Calculated properties

zinc-blende GaAs [F-43m], interstitial Fe, charge +1, spin 3/2, about C3v symmetry, nucleus: As with 4 Ga at 2.47 to 2.53 Å and 1 Fe at 2.78 Å, 2.78 Å from the atom with the most spin, mean of 3 alike by PBEsol on HSE06 geometries → ⁷⁵As NQCC 25.4 MHz, atomic spin population (Voronoi partitioning) 0.032 electrons